Simulation summary

At the DFT (r2SCAN) level, tetragonal Ta5Ni4P4 in I4/m, no. 87 shows an interband part of Im ε(ω) at a photon energy of 0.5 eV of 54, an interband part of Im ε(ω) at a photon energy of 0.75 eV of 47, an interband part of Im ε(ω) at a photon energy of 1 eV of 40, an interband part of Im ε(ω) at a photon energy of 1.25 eV of 34, an interband part of Im ε(ω) at a photon energy of 1.5 eV of 28 and an interband part of Im ε(ω) at a photon energy of 2 eV of 21.
At the DFT (r2SCAN) level, cubic Zr6Rh7Ga16 in Fm-3m, no. 225 shows an interband part of Im ε(ω) at a photon energy of 0.5 eV of 55, an interband part of Im ε(ω) at a photon energy of 0.75 eV of 32, an interband part of Im ε(ω) at a photon energy of 1 eV of 31, an interband part of Im ε(ω) at a photon energy of 1.25 eV of 25, an interband part of Im ε(ω) at a photon energy of 1.5 eV of 21 and an interband part of Im ε(ω) at a photon energy of 2 eV of 24.
According to r2SCAN+rVV10, Eu3InO in Pm-3m has an interband part of Im ε(ω) at a photon energy of 3 eV of 6.8 and an interband part of Im ε(ω) at a photon energy of 5 eV of 5.8.
At the DFT (r2SCAN) level, Sc6Cu5In in Cmmm shows an interband part of Im ε(ω) at a photon energy of 3 eV of 9.3 and an interband part of Im ε(ω) at a photon energy of 5 eV of 10.
At the DFT (r2SCAN) level, tetragonal Rh2CuAl4 in P4/mmm, no. 123 shows an interband part of Im ε(ω) at a photon energy of 3 eV of 8.6 and an interband part of Im ε(ω) at a photon energy of 5 eV of 6.6.
At the DFT (r2SCAN) level, Au6InSb in P4/mmm shows an interband part of Im ε(ω) at a photon energy of 3 eV of 7.8 and an interband part of Im ε(ω) at a photon energy of 5 eV of 5.4.
According to DFT (r2SCAN), NiRhAs in P4/nmm has an interband part of Im ε(ω) at a photon energy of 3 eV of 16 and an interband part of Im ε(ω) at a photon energy of 5 eV of 7.4.
According to DFT (r2SCAN), Sr3Ni2Ga3 in C2/m has an interband part of Im ε(ω) at a photon energy of 0.5 eV of 66, an interband part of Im ε(ω) at a photon energy of 0.75 eV of 46, an interband part of Im ε(ω) at a photon energy of 1 eV of 28, an interband part of Im ε(ω) at a photon energy of 1.25 eV of 20, an interband part of Im ε(ω) at a photon energy of 1.5 eV of 14 and an interband part of Im ε(ω) at a photon energy of 2 eV of 11.
According to DFT (r2SCAN), Ag2Ga5Al5 in C2/m has an interband part of Im ε(ω) at a photon energy of 3 eV of 9.3 and an interband part of Im ε(ω) at a photon energy of 5 eV of 2.2.
According to DFT (r2SCAN), tetragonal FeRuRh2 in P4/mmm, no. 123 has an interband part of Im ε(ω) at a photon energy of 3 eV of 19 and an interband part of Im ε(ω) at a photon energy of 5 eV of 5.1.
According to DFT (r2SCAN), orthorhombic Sr2Ni2Cu in Immm, no. 71 has an interband part of Im ε(ω) at a photon energy of 0.5 eV of 41, an interband part of Im ε(ω) at a photon energy of 0.75 eV of 35, an interband part of Im ε(ω) at a photon energy of 1 eV of 24, an interband part of Im ε(ω) at a photon energy of 1.25 eV of 22, an interband part of Im ε(ω) at a photon energy of 1.5 eV of 17 and an interband part of Im ε(ω) at a photon energy of 2 eV of 13.
At the DFT (r2SCAN) level, KYbS2 in R-3m shows an interband part of Im ε(ω) at a photon energy of 3 eV of 1.6 and an interband part of Im ε(ω) at a photon energy of 5 eV of 3.7.
According to DFT (r2SCAN), hexagonal Y3Mg3Zn2Al in P-62m, no. 189 has an interband part of Im ε(ω) at a photon energy of 0.5 eV of 68, an interband part of Im ε(ω) at a photon energy of 0.75 eV of 31, an interband part of Im ε(ω) at a photon energy of 1 eV of 30, an interband part of Im ε(ω) at a photon energy of 1.25 eV of 36, an interband part of Im ε(ω) at a photon energy of 1.5 eV of 28 and an interband part of Im ε(ω) at a photon energy of 2 eV of 23.
According to DFT (r2SCAN), tetragonal YZn11 in I4_1/amd, no. 141 has an interband part of Im ε(ω) at a photon energy of 3 eV of 20 and an interband part of Im ε(ω) at a photon energy of 5 eV of 4.7.
At the DFT (r2SCAN) level, orthorhombic TaCoZn in Cmcm, no. 63 shows an interband part of Im ε(ω) at a photon energy of 0.5 eV of 34, an interband part of Im ε(ω) at a photon energy of 0.75 eV of 39, an interband part of Im ε(ω) at a photon energy of 1 eV of 31, an interband part of Im ε(ω) at a photon energy of 1.25 eV of 28, an interband part of Im ε(ω) at a photon energy of 1.5 eV of 24 and an interband part of Im ε(ω) at a photon energy of 2 eV of 29.
According to DFT (r2SCAN), hexagonal Ba2Au7Al12 in P-6, no. 174 has an interband part of Im ε(ω) at a photon energy of 3 eV of 15 and an interband part of Im ε(ω) at a photon energy of 5 eV of 4.5.